## B2 IrAl in Pm-3m
r2SCAN+rVV10 results
calculated density: 13.67 g/cm³
energy above the convex hull of competing phases: -138 meV per atom
energy of cohesion: 6.69 eV per atom
density of states at the Fermi energy: 0.18 per eV per atom
experiment: density = 13.709 g/cm³ (X-ray)

## ferric vanadate in C2/m
r2SCAN+U results
calculated density: 3.89 g/cm³
energy above the convex hull of competing phases: 11 meV per atom
experiment: FeVO4 (P-1): density = 3650 kg/m³

## zirconium monotelluride in P-6m2
r2SCAN meta-GGA results
calculated density: 7.49 g/cm³
energy above the convex hull of competing phases: -25 meV per atom
energy of cohesion: 5.02 eV per atom
density of states at the Fermi energy: 0.12 per eV per atom

## Tl3KSe2 in C2/m
r2SCAN+rVV10 results
modulus of elasticity in shear: 5 GPa
tensile modulus: 15 GPa